First-principles data

Task: estimate the r2SCAN result for BaCoO$_{2}$ (space group I-42d, No. 122).
Answer: ε$_{misfit}$ on Fe(001) (best match with symmetry retained) 4.1 %, minimum matching area on Fe(001) within 2% lattice mismatch 74 Å², ε$_{misfit}$ for the best simple lattice match to Fe(001) without symmetry breaking 4.1 % and ε$_{misfit}$ on Fe(001) (best simple lattice match) 4.1 %

Q: What does r2SCAN give for Bi$_{2}$Mn$_{2}$O$_{3}$Se$_{2}$ (space group I4/mmm, No. 139)?
A: The formation energy per atom is -1.2 eV per atom.

Q: What does r2SCAN give for LaCrTeO$_{6}$ (space group P312, No. 149)?
A: The formation energy per atom is -2.3 eV per atom.

Task: estimate the HSE06 result for CsLiCl2 (space group P4/nmm).
Answer: computed VBM–CBM gap 6.5 eV